First-principles data

Cu1 O1 Rb1 (space group I4/mmm, no. 139) by r2SCAN shifted to the HSE06 gap → refractive index at 589 nm (E ⊥ c) 1.99, refractive index at 589 nm for light polarized along c 1.84
Hf1 Ho2 Rb2 S6 (space group C2/m, no. 12) by r2SCAN+rVV10 shifted to the HSE06 gap → refractive index n for 589 nm light polarised normal to (001) 2.20, refractive index along the a axis at 589 nm 2.39, refractive index at 589 nm for light polarized along b 2.39